Computed values

PBEsol run on Bi2Se3 (bismuth triselenide) [P31c, trigonal], +1% isotropic strain within the (10-10) plane (remark: doubtful: the gap is so narrow that the bands may be inverted) finished: hole effective mass mh* harmonically averaged over directions = 0.391 m0; vs measured: unstrained Bi2Se3 (R-3m): hole mass = 0.12 m_e
rSCAN run on SnGeSi4N8 [I-4, tetragonal] finished: hole effective mass mh* harmonically averaged over directions = 1.535 m0